{"compound": "Sc4In3N7", "space_group": "R3m", "method": "PET-MAD-S 1.6 (machine-learned potential)", "energy measured from that of the R-3m ordering with an unlike-pair fraction of 29% [meV/atom]": -0.724}